Calculated properties

We ran scalar-relativistic r2SCAN on an isolated pair of neutral P and Ru atoms (lowest electronic state found, relative to the separate atoms) (remark: not checked against measurements) and found that its interaction energy (1.8 Å apart) is -2.319 eV and its interaction energy (2 Å apart) is -3.296 eV.
We ran scalar-relativistic r2SCAN on an isolated system of one neutral beryllium atom and one neutral molybdenum atom (lowest-energy state found, with respect to the isolated atoms) (remark: not checked against measurements) and found that its interaction energy (0.8 Å apart) is 83.90 eV, its interaction energy (0.9 Å apart) is 51.74 eV, its interaction energy (1 Å apart) is 32.11 eV, its interaction energy (1.1 Å apart) is 20.37 eV, its interaction energy (1.2 Å apart) is 13.45 eV and its interaction energy (1.3 Å apart) is 9.195 eV.